First-principles data

compound	theory	remark	barrier height for holes going from the bottom layer to the top layer [eV]
HfS₂/CdPSe₃ heterobilayer	r²SCAN+rVV10 with HSE06 band edges	this method failed a lab check: barrier for holes	0.622
phosphorene on ZrNI	r²SCAN+rVV10 with HSE06 band edges	this method failed a lab check: barrier for holes	-0.018
Mo₀.₂₅W₀.₇₅Se₂/WSSe heterobilayer	r²SCAN+rVV10 with HSE06 band edges	this method failed a lab check: barrier for holes	0.102
HfS₂/MoSi₂N₄ heterobilayer	r²SCAN+rVV10 with HSE06 band edges	this method failed a lab check: barrier for holes	0.929
Sb₂Te₂Se/HfS₃ heterobilayer	r²SCAN+rVV10 with HSE06 band edges	this method failed a lab check: barrier for holes	-1.328
WSi2N4 on MoTeS	r²SCAN+rVV10 with HSE06 band edges	this method failed a lab check: barrier for holes	-0.579
In2Se3-tet/HfSe₃ heterobilayer	r²SCAN+rVV10 with HSE06 band edges	this method failed a lab check: barrier for holes	-0.183
GeSe/InSe heterobilayer	r²SCAN+rVV10 with HSE06 band edges	this method failed a lab check: barrier for holes	-1.450
BiClTe on HfNCl	r²SCAN+rVV10 with HSE06 band edges	this method failed a lab check: barrier for holes	-1.528
ZrSe3 on PdSe2	r²SCAN+rVV10 with HSE06 band edges	this method failed a lab check: barrier for holes	-0.155
PtTeSe on phosphorene	r²SCAN+rVV10 with HSE06 band edges	this method failed a lab check: barrier for holes	0.175
HfNCl/BiITe heterobilayer	r²SCAN+rVV10 with HSE06 band edges	this method failed a lab check: barrier for holes	1.704